Computed values

With LAK + Landauer transport, we obtain for the N-doped Σ13 (320)[001] symmetric tilt GB in fcc Cu (solute in interstitial positions, 4.34 per nm² of boundary area) (remark: the same calculation in r2SCAN missed its lab check on pure metals' clean boundaries; may not be converged) a solute-induced increase in specific grain boundary resistance of 0.657 fΩ m², a resistance-area product of 0.777 fΩ m², a mean reflection coefficient for electrons of 47.5 % and a Landauer conductance per unit area of 0.6110 ×10¹⁵ S/m².
Calculations on Al at the grain boundary of a Σ5 (001) twist bicrystal of fcc Rh (substitutional at Rh site, 1.38 solute atoms/nm²) with r²SCAN + Landauer transport (remark: this method missed its lab check on pure metals' clean boundaries; may not be converged) yield a solute-induced increase in specific grain boundary resistance of 0.043 fΩ m², a resistance-area product of 0.441 fΩ m², a mean reflection coefficient for electrons of 51.2 % and a Landauer conductance per unit area of 1.161 ×10¹⁵ S/m².
With PBEsol + Landauer transport, we obtain for interstitial-site S at the 70° asymmetric boundary joining (10 -6 -4 1) and (8 -6 -2 -9) grain surfaces in Ru (hcp) (site ranked 3 of 76 by stability with a machine-learned interatomic potential (1 = most stable), 0.99 solute atoms/nm²) (remark: the same calculation in r2SCAN missed its lab check on pure metals' clean boundaries) a solute-induced increase in specific grain boundary resistance of 0.019 fΩ m², a resistance-area product of 0.782 fΩ m², a mean probability of electron backscattering into the (10 -6 -4 1) grain for incidence from that grain of 52.2 %, a mean probability of electron backscattering into the (8 -6 -2 -9) grain for incidence from that grain of 58.0 % and a Landauer conductance per unit area of 0.7051 ×10¹⁵ S/m².
Calculations on C solute at an asymmetric Σ75 (3 -4 0)/(2 -11 10) boundary (θ = 52.2°) in BCC Mo (lowest-energy decoration found, 5.37 solute atoms per nm²) with r²SCAN + Landauer transport (remark: this method missed its lab check on pure metals' clean boundaries) yield a solute-induced increase in specific grain boundary resistance of 0.229 fΩ m², a resistance-area product of 1.17 fΩ m², a mean probability of electron backscattering into the (3 -4 0) grain for incidence from that grain of 58.3 %, a mean probability of electron backscattering into the (2 -11 10) grain for incidence from that grain of 57.7 % and a Landauer conductance per unit area of 0.4945 ×10¹⁵ S/m².
Calculations on magnesium replacing molybdenum at a (112)[1-10] symmetrical tilt boundary in C11b MoSi<sub>2</sub> (1.22 solute atoms/nm²) with r²SCAN + Landauer transport (remark: this method missed its lab check on pure metals' clean boundaries; the functionals differ widely on the added resistance; may not be converged; sensitive to the cell, as the crystal has few channels) yield a solute-induced increase in specific grain boundary resistance of -0.3 fΩ m², a resistance-area product of 14.6 fΩ m², a mean reflection coefficient for electrons of 65.4 % and a Landauer conductance per unit area of 0.04491 ×10¹⁵ S/m².
Calculations on the Al impurity in the coherent twin boundary (Σ3 [1-10](111) symmetric tilt) of FCC Ir (substitutional at Ir site, 3.12 solute atoms/nm²) with PBEsol + Landauer transport (remark: the same calculation in r2SCAN missed its lab check on pure metals' clean boundaries; may not be converged) yield a solute-induced increase in specific grain boundary resistance of 0.278 fΩ m², a resistance-area product of 0.375 fΩ m², a mean reflection coefficient for electrons of 41.8 % and a Landauer conductance per unit area of 1.115 ×10¹⁵ S/m².
Calculations on the Σ5 (310)[001] symmetric tilt GB in CsCl-type RuAl with W on Ru sites (1.18 solute atoms/nm²) with LAK + Landauer transport (remark: the same calculation in r2SCAN missed its lab check on pure metals' clean boundaries; may not be converged) yield a solute-induced increase in specific grain boundary resistance of 0.11 fΩ m², a resistance-area product of 2.68 fΩ m², a mean reflection coefficient for electrons of 77.7 % and a Landauer conductance per unit area of 0.2902 ×10¹⁵ S/m².
Calculations on Zn_Ni substitution at the Σ3 (112)[1-10] STGB in CsCl-type NiAl (4.98 solute atoms/nm²) with PBEsol + Landauer transport (remark: the same calculation in r2SCAN missed its lab check on pure metals' clean boundaries; may not be converged) yield a solute-induced increase in specific grain boundary resistance of 0.089 fΩ m², a resistance-area product of 0.369 fΩ m², a mean reflection coefficient for electrons of 28.0 % and a Landauer conductance per unit area of 0.7571 ×10¹⁵ S/m².
Calculations on Zn substituting for Si at the (011) twin boundary in C54 TiSi<sub>2</sub> (3.53 solute atoms per square nanometre, a-axis shortest, c-axis longest) with LAK + Landauer transport (remark: the same calculation in r2SCAN missed its lab check on pure metals' clean boundaries; may not be converged) yield a solute-induced increase in specific grain boundary resistance of 0.698 fΩ m², a resistance-area product of 1.51 fΩ m², a mean reflection coefficient for electrons of 48.2 % and a Landauer conductance per unit area of 0.3187 ×10¹⁵ S/m².
With PBEsol + Landauer transport, we obtain for P substituting for Ni at the (101) twin boundary in MnP-type NiSi (1.98 solute atoms per nm²) (remark: the same calculation in r2SCAN missed its lab check on pure metals' clean boundaries; a lower structure may exist; may not be converged) a solute-induced increase in specific grain boundary resistance of -0.21 fΩ m², a resistance-area product of 1.39 fΩ m², a mean reflection coefficient for electrons of 46.9 % and a Landauer conductance per unit area of 0.3365 ×10¹⁵ S/m².